Computed values

According to DFT-LDA, CoPd (space group R-3m) has a N(E) within ~0.2 eV of E_F of 1.101 states/eV per atom, a Fermi velocity averaged over the Fermi surface of 3.143 10⁵ m/s, a spin polarisation near the Fermi level of -61.02 % and a maximum atom-resolved spin moment of 1.803 μB. Experiment gives CoPd (phase not stated) an ordered moment of 2 μB (for Co, neutron diffraction).
According to r2SCAN meta-GGA, V3InO6 (space group R3) (spins ferromagnetic) has a net spin moment of 0.20 μB per atom.
At the DFT-LDA level, delafossite PdCoO2 shows a Fermi velocity averaged over the Fermi surface of 4.002 10⁵ m/s.
According to DFT-LDA, orthorhombic Ge7C (space group Pmn21) has an atomic volume of 18.9 Å^3/atom.
According to DFT (PBE), tetragonal Sr2ZrRuO6 (space group P4/mbm) has a N(E) within ~0.4 eV of E_F of 0.367 states/eV per atom.
At the revPBE level, rhombohedral BiAlO3 (space group R3m) (+1.2% (0001) biaxial strain) shows a strain energy of 3.308 meV/atom and a half-trace of the in-plane stress tensor (compression negative) of 3.657 GPa.
At the DFT (PBEsol) level, rhombohedral MgPbSSe (space group R3m) shows a hole effective mass (harmonic mean over directions) of 0.284 m_e, a G_Hill of 33.78 GPa, an E_VRH of 85.71 GPa, a second-order elastic constant C11 of 100.2 GPa and a second-order elastic constant C12 of 37.64 GPa.
According to DFT-LDA, h-boron nitride (space group P63/mmc) (+0.8% strain applied along the [11-20] axis) has an electron effective mass m* of 0.44 m_e.
According to DFT (PBE), trigonal ScInAlN3 (space group P3m1) has an electron effective mass m* of 0.53 m_e.
At the GFN1-xTB (tight binding) level, InGaAlP3 (space group Imm2) (-1% biaxial strain in the (001) plane) shows an atomic volume of 22.9 Å^3/atom.
At the DFT (PBE) level, orthorhombic Cu3Sn (space group Pmmn) (-1.6% (001) biaxial strain) shows a N(E) within ~0.2 eV of E_F of 0.276 states/eV per atom, a strain energy of 3.162 meV/atom and a half-trace of the in-plane stress tensor (compression negative) of -2.271 GPa.
According to GLLB-SC, monoclinic ordered Ge0.25Si0.75 (space group Cm) (-0.75% strain applied along the [100] axis) has a theoretical E_gap of 0.87 eV.
According to rVV10, orthorhombic AlB2As3 (space group Amm2) has a calculated density of 3.517 g/cm3, an average distance from each atom to its closest neighbor of 2.029 angstrom, a unit-cell edge length a of 7.513 angstrom, a unit-cell parameter b of 3.574 angstrom, a lattice constant c of 19.23 angstrom and an average first-shell bond length around the As site of 2.002 angstrom.
According to optB88-vdW, K2TaNbO6 (space group P4mm) (+1.5% uniaxial strain along [100], other dimensions held) has a hole effective mass (harmonic mean over directions) of 1.520 m_e.
According to SevenNet-l3i5 (machine-learned potential), tetragonal Ti4CrN5 (space group I4/m) has a lowest zone-center optical phonon frequency (negative if imaginary) of 80.95 cm-1.
According to rSCAN, cubic cobalt ferrite (space group F-43m) has a N(E) within ~0.4 eV of E_F of 0.425 states/eV per atom, a spin polarisation near the Fermi level of -23.36 % and a maximum atom-resolved spin moment of 4.009 μB.
According to DFT (PBE), trigonal HfTiVN3 (space group P3m1) (biaxially strained by +1.6% in the (11-20) plane, cell otherwise fixed) (remark: doubtful) has an average distance from each atom to its closest neighbor of 2.157 angstrom, a shortest V–neighbor distance in the first coordination shell of 2.121 angstrom and a longest V bond length in the first coordination shell of 2.180 angstrom.
At the DFT (PBE) level, rhombohedral ordered Mg0.2Zn0.8S (space group R3m) (remark: without LO-TO splitting) shows a highest optical phonon frequency at Γ of 381 cm-1.
According to DFT (PBE), tetragonal LuCo2GeSi (space group I4mm) has a K_0 of 142 GPa.
At the optB86b-vdW+U level, monoclinic MnHg2Te3 (space group Cm) (+4.5% [010]/[001] shear strain) shows a net spin moment of 0.00 μB per atom.
At the SevenNet-l3i5 (machine-learned potential) level, In3GaP4 (space group P-43m) (+1.2% biaxial strain in the (111) plane) shows an atomic volume of 25.4 Å^3/atom.
According to rigid-ion Morse (force field), monoclinic ordered Mg0.875Zn0.125O (space group P2/m) has an atomic volume of 9.5 Å^3/atom.
At the DFT (PBE) level, Ta3NbC4 (space group Cmmm) shows a longest Nb bond length in the first coordination shell of 2.251 angstrom.
According to DFT (PBEsol), Al2PSb (space group R3m) (+2% biaxial strain in the (0001) plane) has a relative change in the (0001) interplanar spacing of -1.057 %.